{"formula": "Mg2CdZn3O6", "sg": "Pm", "case": "neutral cadmium self-interstitial (Cd_i), 24-atom supercell, referenced to the pure elements", "xc": "PET-OMat-S (machine-learned potential)", "formation energy [eV]": 3.6}
{"formula": "Mn2Au3", "sg": "Fmmm", "case": "neutral manganese antisite on the gold site (MnAu) (14-fold site), supercell size: 30 atoms", "xc": "DFT-r2SCAN", "D(E) averaged from about 0.4 eV below to about 0.4 eV above E_F [states/eV per atom]": 0.395, "electron spin polarization in an energy window around E_F [%]": -4.93, "total spin magnetic moment of the cell [Bohr magnetons]": 4.427, "highest spin moment of any atom [Bohr magnetons]": 4.138}